At the r2SCAN level, GdMnO3 in Pnma (remark: not the ground state) shows a net moment of 2.20 μB/atom.
At the PBEsol level, a neutral N monovacancy (V_{N}) in CaZrN2 in R-3m (28-atom cell) shows a theoretical widest gap near the Fermi level of 0.865 eV and a theoretical gap between filled and empty levels of 0.000 eV.
At the r2SCAN level, the EuCo2P2(100) surface in I4/mmm (7.6 Å film) shows a net moment of 1.37 μB/atom.
At the PBEsol level, Fe4CoAl2 in R-3m shows a lattice constant a of 3.961 Å and a lattice constant c of 17.30 Å.
At the BEEF-vdW level, Ta substituting for W in WMn2Si in Fm-3m (1 in 8) shows a density of states within about 0.4 eV of the Fermi level of 0.583 states/eV per atom.
According to PBEsol, the LaAuS2(10-10) surface in R-3m (7.7 Å film) has an electron affinity of 4.37 eV.
According to HSE06, the (010) surface of YbBr2 in Pnnm (13.5 Å film) (remark: 4f levels left out) has an ionization energy of 8.25 eV.
At the TM level, a Pb atom occupying a Nb lattice site (Pb_{Nb}) in monoclinic wolframite scandium niobate (1 in 4) shows a net spin moment of the cell of 1 μB and a largest spin moment on one atom of 0.123 μB.